Simulation summary

interstitial H atom in the vicinity of the a-Y2O3/a-SiO2 interface, distance to interface 1 = 2.0 Å, in a-SiO2, CN(O) = 1 at q = +1, CN(Si) = 1 at q = -1 by HSE06 (remark: one site in one model; a metastable level; includes a wider rearrangement of the stack; the H stays a proton, with its electrons on the stack's own atoms; this method missed its lab check) -> transition level above valence band of amorphous Y2O3 (+1/0) 4.86 eV, transition level below conduction band of amorphous Y2O3 (+1/0) 0.29 eV, transition level above valence band of amorphous SiO2 (+1/0) 6.28 eV, transition level below conduction band of amorphous SiO2 (+1/0) 1.19 eV